First-principles data

compound  case  method  remark  bond length I-Ti [Å]  hydrogen-bond length from H to its acceptor (accepted from O) [Å]  height above the adsorbate-free surface's top heavy atom [Å]
hydroxylated anatase TiO₂(001) surface (4.7 terminal OH/nm²)  I atom (in I2Ti; bonded to Ti; accepting an H bond from O; one of 2 alike) of the adsorbed product of the step O-H* + O-TiI3* → (O)2TiI2* + HI (earlier: TiI4 binds at O-H and loses I as HI), adsorption density 0.78 nm⁻²  r²SCAN+rVV10  the real surface's full reconstruction is left out; the product may have lower forms  2.60  2.71  2.7